With r2SCAN + Boltzmann transport with a constant relaxation time, we obtain for Lu5In3 (space group P63/mcm) (r2SCAN structure) (remark: this method missed its lab check on Hall coefficients for a constant mean free path; a lower, magnetic state may exist; a component's sign depends on the scattering that is assumed) an ordinary low-field Hall coefficient RH for B ∥ a at 295 K (negative for electrons) of -1.58 ×10⁻¹⁰ m³/C, a low-field ordinary Hall coeff. (295 K, B ∥ c, n-type negative) of 4.25 ×10⁻¹⁰ m³/C and a direction-averaged ordinary low-field Hall coefficient RH at 295 K (negative for electrons) of 0.360 ×10⁻¹⁰ m³/C.